DFT results

## Ca₂OSe [No. 47]
r2SCAN results
shear modulus: 45 GPa
Young's modulus: 111 GPa